Simulation summary

[r2SCAN ΔSCF on r2SCAN+rVV10 geometries] a-SiO2 (4.1 OH/nm²), C atom (in C7H9O2Si; bonded to H and 2 C; one of 5 alike) of the adsorbed product of the step O-SiPh(OMe)2* + H2O → O-SiPh(OH)(OMe)* + MeOH (earlier: SiPh(OMe)3 binds at O-H and loses OMe as MeOH), coverage = 0.69/nm2 (remark: not checked against measurements; one small patch, and a learned potential made the glass; the surface is metastable, as it has a lower form; the product may have lower forms): core-level C 1s binding-energy shift (relative to C bonded to H and 2 C in gaseous SiPh(OMe)3, 1.39 and 1.40 Å from its heavy neighbours) = -0.27 eV, initial-state part of the C 1s shift (relative to C bonded to H and 2 C in gaseous SiPh(OMe)3, 1.39 and 1.40 Å from its heavy neighbours) = 0.34 eV, final-state (screening) part of the C 1s shift (relative to C bonded to H and 2 C in gaseous SiPh(OMe)3, 1.39 and 1.40 Å from its heavy neighbours) = -0.61 eV
[PBEsol ΔSCF on r2SCAN+rVV10 geometries] surface-hydroxylated (0001) α-Al2O3 (areal density of bridging OH = 15.3 nm⁻²), C atom (in C12H27HfO3; bonded to O and 3 C; one of 3 alike) of the adsorbed product of the step O-H* + Hf(OtBu)4 → O-Hf(OtBu)3* + tBuOH, coverage = 0.73/nm2 (remark: not checked against measurements; the product may have lower forms): core-level C 1s binding-energy shift (relative to C bonded to O and 3 C in gaseous Hf(OtBu)4) = -1.26 eV